DFT results

Y3CaH6 (No. 166), reaction: release_H2 by the RPA on a reaction (on r2SCAN's orbitals) => energy to give off H2 by the RPA 2.09 eV per molecule